Q: What does r²SCAN give for a Ga atom (bonded to 4 O; 3.69 Å from the defect) at interstitial H (charge -1; as H on metal; nearest metals In at 1.7 Å, Ga at 2.9 Å, In at 2.9 Å, Ga at 3.4 Å and Ga at 3.5 Å) in low-density non-crystalline InGaZnO₄ (mass density 5.53 g/cm³) (remark: such values missed their lab check; a learned potential made the glass; usually not the lowest form at this charge; includes a lasting rearrangement of the glass; the sign means little, as η is near 1)?
A: The quadrupole coupling C_Q of ⁷¹Ga is 18.1 MHz and the field-gradient asymmetry η is 0.94.

Q: What does r²SCAN+rVV10//rev-vdW-DF2 give for the surface reaction Al(CH₃)₃Cl(ads) + MoOCl₃(ads) → Al(CH₃)₂Cl(ads) + MoO(CH₃)Cl₃(ads) on Mo(321) (remark: this method puts whole depositions too far uphill)?
A: The reaction energy (each species adsorbed separately) is -0.32 eV.

Task: estimate the r²SCAN result for B on C's site next to B on C's site in 3C-SiC in F-43m (in its lowest form at each charge) (remark: not checked against measurements).
Answer: lowest principal value of the elastic dipole (positive if it expands the crystal) (charge 0) -4.4 eV, middle principal value of the elastic dipole (positive if it expands the crystal) (charge 0) 21.0 eV and highest principal value of the elastic dipole (positive if it expands the crystal) (charge 0) 21.1 eV

Task: estimate the r²SCAN ΔSCF on r²SCAN+rVV10 geometries result for a surface Ru atom (bonded to 9 Ru, and to O of the adsorbate; 1.2 Å below the adsorbate-free surface's top heavy atom; one of 2 alike) beside reacted O3 (split into O (on Ru) and O2 (on Ru)) on Ru(0001) surface with a 1/4 ML p(2×2) oxygen adlayer in hcp hollow sites (adsorbed at a surface density of 0.99 × 10¹⁴ per cm²) (remark: other products may be lower).
Answer: core-level Ru 3d5/2 binding energy (from the Fermi level, calibrated to one measured line) 279.85 eV, core-level Ru 3d5/2 binding-energy shift (relative to the substrate's own line) -0.14 eV, initial-state part of the Ru 3d5/2 shift (relative to the substrate's own line) -0.10 eV and final-state (screening) part of the Ru 3d5/2 shift (relative to the substrate's own line) -0.04 eV

Task: estimate the PBE0-D3(BJ)//ωB97X-D3(BJ) result for the gas-phase dissociative electron attachment e⁻ + nPr → CH3CH2CH⁻ + H (parent molecule: propyl radical) (remark: not checked against measurements).
Answer: thermochemical threshold energy at 0 K 4.10 eV

Q: What does transition-state theory on rev-vdW-DF2//r²SCAN+rVV10 give for the etch step *PtCl3 + *Cl → PtCl4(g) (the Pt is an adatom, and takes Cl from the terrace) on (111) surface of platinum carrying 5.6 Cl per nm² on the terrace (cell area 1.07 nm²) (remark: not checked against measurements; a higher saddle may lie on the way; its electronic state is in doubt; the products lie above the transition state)?
A: The log10 of the rate constant of crossing the barrier in s⁻¹ (25 °C) is 4.1, the log10 of the rate constant of crossing the barrier in s⁻¹ (250 °C) is 7.7 and the log10 of the rate constant of crossing the barrier in s⁻¹ (600 °C) is 9.7.

Q: What does CCSD(T)//ωB97X-D3(BJ) give for the gas-phase dissociation NbMe → Nb + CH3 (remark: not checked against measurements)?
A: The bond dissociation energy at 0 K is 2.54 eV.

Q: What does optB88-vdW//rev-vdW-DF2 give for *AlH(CH₃)₂F + *IrF₅ → *Al(CH₃)₂F + *IrHF₅ on the mixed Al/Ir-terminated IrAl(110) surface (remark: the same calculation in rev-vdW-DF2 missed its lab check; a bond is so stretched that an adsorbate may be little more than its pieces; only an estimate, as no saddle converged; the top lies below the separated reactants or products)?
A: The activation barrier from the separately adsorbed reactants is 0.71 eV.

Q: What does GGA-PBEsol give for SrTiO₃ perovskite ((001) film clamped to the lattice of SrMoO3, space group Ima2, pseudocubic axes a ≤ b, single domain at 0 K and fixed strain) (remark: the same calculation in r2SCAN+rVV10 missed its lab check; the cell is polar, so this may be a frozen ferroelectric's response; omits the quantum motion that keeps real SrTiO3 non-polar)?
A: The lowest principal static permittivity is 50.2, the middle principal static permittivity is 117 and the highest principal static permittivity is 145.

Q: What does ωB97M-V//ωB97X-D3(BJ) give for gaseous Ni(PMe3) (name: (trimethylphosphine)nickel) (remark: a ground state's spin is unsure)?
A: The ground-state spin multiplicity is 1.

Task: estimate the PBE0-D3(BJ)//ωB97X-D3(BJ) result for gaseous PdCl2⁺ (quartet, cation of: palladium dichloride) (remark: the doublet is spin-contaminated, so the true gap may differ much).
Answer: electronic energy of the doublet relative to the quartet 0.31 eV

Task: estimate the r²SCAN+rVV10 result for SrHfO₃ perovskite (space group Pnma, zero stress, pseudocubic axes with a ≤ b ≤ c) (remark: not checked against measurements).
Answer: mean bond angle at the anions that join octahedra 157.5 degrees and largest deviation of a cell angle from 90° 0.3 degrees

Task: estimate the ωB97M-V//ωB97X-D3(BJ) result for gaseous benzotriazole (remark: more diffuse functions might bind the anion more; the ion is at best metastable; a dipole-bound anion wouldn't show in this basis).
Answer: adiabatic electron affinity -0.13 eV

Task: estimate the r²SCAN result for B bound to the Ni vacancy in NiAl in Pm3̄m (remark: not checked against measurements).
Answer: log10 of the vacancies per host atom needed to trap half of the B (100 °C) -19.1, log10 of the vacancies per host atom needed to trap half of the B (400 °C) -11.0 and log10 of the vacancies per host atom needed to trap half of the B (800 °C) -7.2

Task: estimate the HSE06//r²SCAN+rVV10 result for the reaction O(surface) + 2 HCl(g) → 2 Cl(surface) + H2O(g) on reconstructed, initially clean β-Ga₂O₃(010) slab with 2 Cl substituted for each of 5.1 O atoms per nm² (cell area 1.37 nm²) (remark: not checked against measurements; a rebuilt layer, which a real surface needn't reach).
Answer: mean reaction energy (from zero up to this coverage) -1.65 eV and mean reaction energy (from 2.9 per nm² up to this coverage) -1.03 eV

Task: estimate the rev-vdW-DF2 result for CH2CHN(CH2)CH2 adsorbed on Si-terminated NiSi2(111) (remark: this method missed its lab check).
Answer: formation energy (against CH4(g), NH3(g) and H2(g)) 3.54 eV

Q: What does rev-vdW-DF2//r²SCAN+rVV10 give for the reaction GeH4(g) → GeH3* + H* (dissociative adsorption) at two neighbouring rebonded atoms at a step's foot (bare Si and bare Si) on otherwise hydrogen-covered silicon (001)-(2×1) surface with SB steps in the rebonded configuration (surface supercell of 4.73 nm²) (remark: r2SCAN+rVV10 missed its lab check on barriers; other bonds change too; the product isn't quite the equation's)?
A: The reverse barrier is 1.10 eV.

Q: What does HSE06 on r²SCAN geometries give for an In atom (bonded to 6 O; 3.85 Å from the defect) at interstitial H (charge -1; as a hydroxyl; nearest metals In at 2.6 Å, In at 2.6 Å, In at 2.6 Å, In at 2.7 Å and In at 3.4 Å) in amorphous oxide with a metal composition of In:Ga:Zn = 10:1:1 (remark: such values missed their lab check, which had only other elements; a learned potential made the glass; it may ionize in a larger cell; metals trap two of the electrons, and in HSE06 such forms are almost never as stable as charge +1)?
A: The quadrupole coupling C_Q of ¹¹⁵In is 150 MHz.

Q: What does ωB97M-V//ωB97X-D3(BJ) give for the gas-phase dissociation SiCl2(OEt)⁻ → SiCl2 + OEt⁻ (remark: not checked against measurements)?
A: The dissociation energy at 0 K is 3.96 eV.

Task: estimate the B2GP-PLYP-D3(BJ)//ωB97X-D3(BJ) result for gaseous WF3 (name: tungsten trifluoride) (remark: not checked against measurements).
Answer: anion vertical detachment energy 1.33 eV

Q: What does r²SCAN+rVV10 give for bis(ethylcyclopentadienyl)ruthenium adsorbed on a full inhibitor layer of 3-hexyne (bound by hexyne → C6H9* + ½ H2; 2.7 per nm²) on clean Cu(111) surface (supercell area of 1.48 nm²) (remark: not checked against measurements)?
A: The molecular adsorption energy (negative if bound) is -0.67 eV.

Q: What does r²SCAN give for an O atom (bonded to 1 In and 3 Zn at 2.00 to 2.10 Å) in amorphous oxide with a metal composition of In:Ga:Zn = 5:1:6 (no defects, quench #1) (remark: such values missed their lab check; a learned potential made the glass)?
A: The quadrupole coupling C_Q of ¹⁷O is 2.75 MHz and the field-gradient asymmetry η is 0.51.

Q: What does HSE06 on r²SCAN geometries give for a Zn atom (bonded to 5 O; to 4 O without the defect; 2.94 Å from the defect) at an O vacancy (charge 0; the missing O was bonded to 2 In and 1 Ga; nearest metals Ga at 1.6 Å, In at 1.9 Å, In at 2.6 Å, Zn at 2.7 Å and Zn at 2.9 Å) in amorphous oxide with a metal composition of In:Ga:Zn = 2:1:1 (remark: such values missed their lab check; a learned potential made the glass)?
A: The quadrupole coupling C_Q of ⁶⁷Zn is 14.1 MHz.

Q: What does ωB97M-V//ωB97X-D3(BJ) give for the gas-phase dissociative electron attachment e⁻ + ZrEt4 → ZrEt3 + C2H5⁻ (remark: not checked against measurements)?
A: The thermochemical threshold energy at 0 K is 3.24 eV.

Q: What does r²SCAN+rVV10 give for SiHMe3 adsorbed on bare TiN(111), ending in Ti (coverage 1.08 per nm², intact) (remark: the slab's magnetism is unchecked; the slab's magnetism is probably much exaggerated; at best metastable, as a reacted form is lower in r2SCAN+rVV10)?
A: The shortest bond from adsorbate H to surface Ti is 2.02 Å and the largest change in Si-H bond length on adsorption is 0.170 Å.

Q: What does HSE06 on r²SCAN+rVV10 geometries give for a stack of α-In2Se3 (fourfold side down), α-In2Se3 (fourfold side down) and α-In2Se3 (fourfold side up) (bottom to top) in AbBcA BaAcB AcBbA stacking (site order: bottom to top, uppercase = anion) (remark: not checked against measurements)?
A: The calculated band gap is 0.2 eV.

Task: estimate the B2GP-PLYP-D3(BJ)//ωB97X-D3(BJ) result for the gas-phase ion-pair formation e⁻ + SnCl3(StBu) → SnCl3⁻ + StBu⁺ (rearranged) + e⁻ (remark: not checked against measurements).
Answer: thermochemical threshold energy at 0 K 5.11 eV

Q: What does CCSD(T)//ωB97X-D3(BJ) give for the gas-phase dissociative electron attachment e⁻ + Mo(O)MeCl → MoMeCl + O⁻ (remark: not checked against measurements; some of this molecule's thresholds have a large triples correction)?
A: The thermochemical threshold energy at 0 K is 5.42 eV.

Q: What does transition-state theory on rev-vdW-DF2//r²SCAN+rVV10 give for the reaction AlMe2(OiPr) → AlCH3* + CH3* + C3H7O* (in which further bonds part too; AlMe2(OiPr) = isopropoxodimethylaluminium) on clean Co(0001) surface (supercell area 0.84 nm², p_gas = 10 Pa) (remark: this method missed its lab check on sticking probabilities; a higher saddle may lie on the way; a lower path may exist; other bonds change too; the product can fall back, so it assumes a further step that takes 1 s; with estimated vibrations)?
A: The log10 of the net rate per site in s⁻¹, ignoring competing reactions (150 °C) is 1.2, the log10 of the net rate per site in s⁻¹, ignoring competing reactions (250 °C) is 0.6, the log10 of the net rate per site in s⁻¹, ignoring competing reactions (350 °C) is -1.5 and the log10 of the net rate per site in s⁻¹, ignoring competing reactions (450 °C) is -3.4.

Task: estimate the HSE result for a Clᵢ center in MgO (remark: the guest may have taken a host atom's site; this charge state isn't settled).
Answer: distance from the Cl atom to its nearest neighbour, Mg (charge +2) 2.32 Å

Task: estimate the r²SCAN+rVV10 result for the 180° domain boundary on (112̄0) in wurtzite AlN (a-plane (armchair) inversion domain boundary, +2% basal-plane biaxial strain).
Answer: mean bond length of Al (inside a domain) 1.908 Å, mean bond length of Al (at the wall) 1.904 Å and mean bond length of Al (at the moving wall's transition state) 1.914 Å

Task: estimate the PBEsol on HSE06 geometries result for the (N(O)–N(O)) defect complex in ZnO (charge -1, spin 1/2, about Cs symmetry, nucleus: Zn with 1 N at 1.94 Å and 3 O at 1.99 to 2.02 Å, 1.94 Å from the atom with the most spin, mean of 2 alike).
Answer: quadrupole coupling eQVzz/h of ⁶⁷Zn -14.9 MHz and net spin on the atom (in its Voronoi cell) 0.026 electrons